crystal & system & functional & calculated E$_{gap}$ (thin slab, incl. surface states, before reaction) [eV] & highest occupied level of the slab relative to the vacuum level before reaction [eV] & energy of the lowest unoccupied state of the initial slab, referenced to vacuum [eV] & calculated E$_g$ of the thin slab at the TS, surface states included [eV] & calculated electronic gap of the thin slab model with surface-bound products, counting surface states [eV] \\
\hline
α-cristobalite SiO$_2$(101) surface with 4.9 single silanols/nm² & etch step (*NH)2(*O)SiF + HCl(g) → (*NH)2SiClF + *OH (HCl breaking the Si-O back bond; NH in place of two of the site's O neighbours), 1.63 nm² cell & HSE06-D3(BJ)//r2SCAN+rVV10 & 6.77 & -8.09 & -1.32 & 6.54 & 6.75 \\